DFT results

Within PBEsol, the band of the skeletal bend at CH bonded to two C and Ru (mixed with the antisymmetric Ru-C stretch of CH bonded to two C and Ru; the lower in wavenumber of 2 such; 2 modes per cell) at the reacting site after the step N-H* + RuCp2 → N-Ru(C5H5)* + CpH on β-phase Si<sub>3</sub>N<sub>4</sub> (0001) surface with areal densities of 6.0 NH<sub>2</sub>/nm² and 6.0 NH/nm² (cell covering 1.5 square nanometres) (remark: not checked against measurements; the product may have lower forms) is found to have an infrared intensity (per cell, field normal to the surface) of 0.9 km/mol.

rutile TiO2 with 1 Lu for Ti and 1 Ta for Ti in 16 formula units (lowest arrangement found, stress-free, space group Cm) was studied in r²SCAN+rVV10 (remark: not checked against measurements; the rutile cell can't hold a distortion that may lower it), where its effective coordination number of Lu equals 6, its largest displacement of Lu from its ideal site equals 0.05 Å, its mean bond length of Ta equals 1.977 Å, its shortest bond of Ta equals 1.948 Å, its effective coordination number of Ta equals 6 and its largest displacement of Ta from its ideal site equals 0.01 Å.

Within PBE0-D3(BJ)//ωB97X-D3(BJ), RuH<sub>2</sub>(O)F<sub>2</sub> + SiH<sub>4</sub> → RuH<sub>3</sub>(O)F + SiH<sub>3</sub>F (gas-phase ligand exchange) (remark: not checked against measurements; a species has a lower, rearranged form) is found to have a reaction enthalpy at 298 K of -150.2 kJ/mol.

a freestanding (100)-oriented rutile GeO<sub>2</sub> (P42/mnm) film 6 cation layers thick (2×2 in-plane cell, uptake of 3 H<sub>2</sub>O per face per 51 Å²) was studied in r²SCAN+rVV10 (remark: not checked against measurements), where its spacing between cation layers 1 and 2 (counted from the surface, mean of both faces) equals 2.216 Å, its spacing between cation layers 2 and 3 (counted from the surface, mean of both faces) equals 2.208 Å and its spacing between cation layers 3 and 4 (counted from the surface, mean of both faces) equals 2.207 Å.